DFT results

[DFT-r2SCAN] tetragonal Al2Mg3As4 (space group P-42m): net magnetization = 0.00 μB per atom
[r2SCAN+D4] triclinic NbTeSeI2 (space group P1): net magnetization = 0.00 μB per atom
[DFT-r2SCAN] orthorhombic IrRhSe3 (space group Pna21): net magnetization = 0.00 μB per atom
[DFT-r2SCAN] cubic AlMg3 (space group Pm-3m): net magnetization = 0.00 μB per atom